| crystal | space group | case | theory | result |
|---|---|---|---|---|
| BiPt2SbY2 | R3m | - | PET-OMat-S (machine-learned potential) | elastic constant C44 45.06 GPa; Poisson's ratio (Hill average) 0.287; longitudinal speed of sound in a polycrystal 3.948 km/s; transverse speed of sound in a polycrystal 2.157 km/s; elastic Debye temperature 245.5 K |
| zinc-blende GaN (110) surface | - | 8.0 Å slab | MACE-MPA-0 (machine-learned potential) | surface energy 1.55 J/m2 |